When Mn3SnGe2 (P6/mmm) is calculated with TM, the total magnetic moment per atom is 0.99 μB per atom. When VIrO4 (Cmmm) (on the lattice of RuIrO4) is calculated with mBEEF, the total magnetic moment per atom is 0.15 μB per atom.